Computed values

At the PET-OMat-S (machine-learned potential) level, LaY2Ag6Al6 [Fmmm, no. 69] shows a formation enthalpy of -0.32 eV atom⁻¹. According to r2SCAN meta-GGA, Ti4Pt2SiGe3 [Amm2] has a formation enthalpy of -0.76 eV atom⁻¹. At the DFT (PBEsol) level, Ba2ZnSn [Fm-3m, no. 225] shows a formation enthalpy of -0.44 eV atom⁻¹. According to vdW-DF2, BaHfAs2O8 [P-3, no. 147] (remark: doubtful: it includes the strain energy of another functional's geometry) has a formation enthalpy of -2.17 eV atom⁻¹.